First-principles data

| crystal | space group | case | theory | remark | result |
|---|---|---|---|---|---|
| lithium magnesium antimonide Li₂MgSb | No. 194 | - | PW91 | - | N(E) within ~0.2 eV of EF 0.471 states/eV per atom |
| hafnium zirconium niobium nitride HfZrNbN₃ | No. 156 | - | PBE+D3(BJ)-ATM+SOC | - | volume 11 Å^3/atom |
| CN₂Ti₂V | No. 156 | - | PET-OMAD-S (machine-learned potential) | - | bulk modulus B0 276 GPa |
| Ga₄N₃P | No. 156 | - | DFT (PBEsol) | - | density ρ 5.500 g/cc; mean nearest-neighbour (NN) spacing 1.995 angstrom; lattice parameter a 3.327 angstrom; cell length c 11.09 angstrom; mean radius of the first coordination shell around the gallium site 1.994 angstrom |
| manganese iron germanide Mn₃Fe₃Ge₂ | No. 166 | - | DFT (PBEsol) | doubtful | N(E) within ~0.2 eV of EF 0.677 states/eV per atom; DOS spin polarization near EF 58.26 %; largest local spin magnetic moment μ_spin 2.487 μB |
| Mo3ReS8 | Pmm2 | - | DFT-LDA | - | N(E) within ~0.4 eV of EF 0.272 states/eV per atom |
| sodium nickel selenide NaNiSe₂ | No. 15 | - | DFT (PBE) | - | N(E) within ~0.2 eV of EF 0.769 states/eV per atom |
| AgF₂HLi₂ | No. 164 | +1.5% isotropic strain within the (0001) plane | DFT (PBEsol) | - | lattice parameter a 2.949 angstrom; cell length c 8.082 angstrom; density ρ 4.385 g/cc; mean nearest-neighbour (NN) spacing 2.096 angstrom; shortest H nearest-neighbour distance 2.073 angstrom; maximum first-shell H–neighbour separation r_max 2.073 angstrom |